First-principles data

Sr2Ni in Pnma by r²SCAN+rVV10 => field gradient Vzz (Ni) -1.86 ×10²¹ V/m², field gradient's asymmetry (Ni) 0.53, quadrupole coupling size (Ni) 7.28 MHz, highest NQR line (Ni) 3.80 MHz